Calculated properties

MgCo2Al3 (P4/mmm), lattice fixed to that of MgRu2Al3 by DFT-LDA -> near-Fermi-level density of states (DOS, window half-width ≈ 0.2 eV) 0.605 states/eV per atom, spin polarization near E_F -23.74 %, maximum spin magnetic moment on a single atom 0.337 μB
Ca2Rh3Cd (R-3m), lattice fixed to that of Ca2Rh3Zn by HSE06 hybrid DFT -> calculated bandgap 0.00 eV